First-principles data

With PET-MAD corrected by r2SCAN+U, we obtain for orthorhombic perovskite yttrium cobaltite a largest less least expansion among the cell's axes, from 300 K to 1200 K, in dynamics under a potential corrected by DFT of 12.0 10⁻⁶/K, a mean linear thermal expansion from 300 K to 1200 K in dynamics under a potential corrected by DFT of 9.5 10⁻⁶/K and a size of the mean linear thermal expansion from 300 to 1200 K of 9.5 10⁻⁶/K.